DFT results

When the band of the symmetric Zn-O stretch of O bonded to Al and two Zn (mixed with the Zn-O stretch of OH bonded to two Zn; In-O stretch of OH bonded to Al and In; one mode per cell) at the reacting site after the step O-AlCl2* + H2O → O-AlCl(OH)* + HCl (earlier: AlCl3 monomer binds at O-H and loses Cl as HCl) on a-InGaZnO4 surface at a coverage of 6.9 OH/nm² (cell covering 1.2 square nanometres) is calculated with PBEsol (remark: one small patch, and a learned potential made the glass; the product may have lower forms), the average interatomic distance in the bonds that stretch is 1.926 Å.
When Ta substituting for Sc at the Σ3 (112)[1-10] symmetric tilt grain boundary in L1_2 Al3Sc (1 solute atom per 1.64 nm²) is calculated with RPBE (remark: not checked against measurements), the solute binding energy at the most stable site relative to a substitutional site in bulk Al3Sc, negative if bound is -0.65 eV.
We ran LC-ωPBE-D3(BJ)/SMD//B3LYP-D4 with no outer waters on the formation of [Ti(C2H8O7P2)(OH)2(H2O)2]²⁺ from [TiO(H2O)5]²⁺ and C2H8O7P2 with release of 2 H2O in aqueous solution (ligand, in any protonation state: 1-hydroxyethane-1,1-diphosphonate) (remark: not checked against measurements, and ωB97M-V/SMD's mean absolute error on binding constants is 9.3 log units) and found that its log_10 K (25 °C) is 2.8.
When the reaction Co(iPr-amd)2* → Co(CH3CH(CH3)NC(CH3)NC(CH3)CH3)(iPr-amd)* + H* on Co/Si-terminated CoSi(100) precovered with 14.1 Si per nm² (1.56 nm² cell, iPr-amd: N,N'-diisopropylacetamidinate) is calculated with rev-vdW-DF2 (remark: this method missed its lab check on clean surfaces' barriers; the surface itself rearranges; DFT didn't follow the whole path; it binds differently on the clean surface), the ΔETS relative to the clean surface (gas-phase reference for both) is 2.63 eV.
We ran r2SCAN on HSE06 geometries on the Ti–Si complex (Ti_Hf–Si_Hf) in polar orthorhombic HfO2 in Pca21, orthorhombic (charge +1, spin 1/2, about C1 symmetry, nucleus: Hf with 7 O at 2.08 to 2.25 Å, 3.64 Å from the atom with the most spin) (remark: a lower, rearranged state exists; the electron may be partly the host's own) and found that its integrated spin magnetization in the atom's Voronoi volume is -0.001 electrons.
We ran r2SCAN+rVV10 on a 5-atom Ti cluster on the bare GaN(10-10) surface (lowest in energy among the flat-lying isomers) and found that its total Hirshfeld spin moment of the cluster is 3.8 μ_B.
We ran rev-vdW-DF2 on the band of the bend of CH bonded to two C and Ru (mixed with the C-C stretch of CH bonded to two C and Ru; the highest in wavenumber of 7 such; one mode per cell) at the reacting site after the step C5H5* → C5H4* + H* (earlier: Cp is adsorbed alone) on Ru(0001) (clean) (cell covering 1.0 square nanometres) (remark: not checked against measurements; the product may have lower forms) and found that its out-of-plane IR intensity per cell is 0.0 km/mol.
When the gas-phase formation of SiHI2CH3 and CH4 from SiHI(CH3)2 and HI by protonolysis is calculated with ωB97X-D3(BJ), the entropy of activation at 298 K with respect to the free reactants (singlet channel, 1 bar standard state) is -146.8 J/(mol K) and the change in zero-point energy on going from the free reactants to the singlet transition state is 8.5 kJ/mol.
We ran HSE06 + one-dimensional multiphonon theory on the vacancy–C complex (V_N–C_N) in β-Si3N4 in P63/m, hexagonal (first N site 3-coordinate by Si, mean 1.74 Å, second N site 3-coordinate by Si, mean 1.74 Å, spin-only moments 1 μB (charge -1) and 0 μB (charge -2), charge -1 in a higher-lying local minimum) (remark: the pair isn't bound at some charges; depends on where the coupling is taken; such values missed their lab check badly, and real capture can be far faster) and found that its direct multiphonon electron capture cross-section at 300 K, charge state -1 is 1.5e-21 cm², its direct multiphonon electron capture cross-section at 150 K, charge state -1 is 9.8e-23 cm², its direct multiphonon electron capture cross-section at 450 K, charge state -1 is 9.9e-21 cm², its electron trapping coefficient at 300 K via direct multiphonon emission, trap charge state -1 prior to capture is 2.1e-14 cm³/s and its thermal activation energy of σn near 300 K, electron capture at q = -1 is 0.11 eV.
We ran HSE06 (relaxed in HSE06) + transition-state theory with r2SCAN prefactors on an interstitial H2 molecule in amorphous In-Ga-Zn oxide (In:Ga:Zn = 1:1:2) (mean over sites beside voids) (remark: a learned potential made the glass; not checked against measurements) and found that its log10 k for the minimum-barrier hop of H2 to a new site (k in s⁻¹), q = 0, at 100 °C is -0.1.
We ran HSE06 on r2SCAN geometries on an In atom (bonded to 5 O and 1 H; to 6 O without the defect; 1.90 Å from the defect) at an O vacancy holding one H (charge +1; as H on metal; the missing O was bonded to 2 In and 1 Zn; nearest metals Zn at 1.9 Å, In at 2.2 Å, In at 2.6 Å, Zn at 2.7 Å and In at 3.3 Å) in indium zinc oxide (amorphous, 5 In per 1 Zn) (remark: such values missed their lab check, which had only other elements; a learned potential made the glass; includes a lasting rearrangement of the glass) and found that its C_Q(¹¹⁵In) is -197 MHz.
When the gas-phase protolysis ZrCl4 + CH3SH → Zr(CH3S)Cl3 + HCl is calculated with transition-state theory with Eckart tunneling on PBE0-D3(BJ)//ωB97X-D3(BJ) (remark: the same calculation in ωB97M-V missed its lab check on rates), the log10 of the high-pressure-limit rate constant (cm³ molecule⁻¹ s⁻¹) at 100 °C is -20.2, the log10 of the high-pressure-limit rate constant (cm³ molecule⁻¹ s⁻¹) at 200 °C is -18.7, the log10 of the high-pressure-limit rate constant (cm³ molecule⁻¹ s⁻¹) at 300 °C is -17.8 and the log10 of the high-pressure-limit rate constant (cm³ molecule⁻¹ s⁻¹) at 400 °C is -17.1.
We ran BEEF-vdW on rescaled rev-vdW-DF2 geometries on outward hopping of F atoms at the Ti5Si3(0001) surface with Si/Ti termination (F coverage 2.1 nm⁻², lowest-energy subsurface site (depth ≤ 2.15 Å) → lowest-energy adsorption site) (remark: not checked against measurements; not fully relaxed) and found that its ZPE-uncorrected overall barrier is 0.48 eV.
We ran r²SCAN on a Ga atom (bonded to 4 O; 3.79 Å from the defect) at an O vacancy holding two H (charge +2; as one H on metal and a hydroxyl; the missing O was bonded to 1 Ga and 3 Zn; nearest metals Ga at 1.7 Å, Zn at 2.1 Å, Zn at 2.1 Å, Zn at 2.3 Å and Zn at 3.4 Å) in gallium zinc oxide (amorphous, 1 Ga per 5 Zn) (remark: such values missed their lab check; a learned potential made the glass) and found that its nuclear quadrupole coupling constant C_Q of ⁷¹Ga is 16.4 MHz and its quadrupolar asymmetry parameter ηQ is 0.62.
When an ordinary O atom close to the interface between HfO2 and the underlying Si(001) (1.2 Å into the amorphous HfO2 from interface 2, the lower (001) face of Si against HfO2, total charge +1, reaction: H in a bond of the channel → H on the interface's O) is calculated with r²SCAN (remark: one path at one site in one model; the reactants have a lower arrangement; not checked against measurements), the forward barrier height is 1.09 eV and the reaction energy (negative = exothermic) is -0.66 eV.
When the reaction Si-O + H2 → Si-H + H-O of one molecule with one Si-O bond in low-density amorphous SiO2 (attack on Si bonded to 4 O, cleaving one typical 1.61 Å bond to O that bridges 2 Si at 125°) is calculated with r2SCAN+rVV10 (remark: the glass is a bond-switching model; leaves out any barrier to the bond's final parting), the zero-point energy correction to the transition-state energy relative to the free gas and the empty glass is 0.15 eV.